Task: estimate the HSE result for LaRh3In4 [#229].
Answer: theoretical bandgap 0.0 eV

Q: What does HSE give for Mg2YIn3 (100) [#65] (6.8-Å-thick slab)?
A: The theoretical bandgap is 0.0 eV.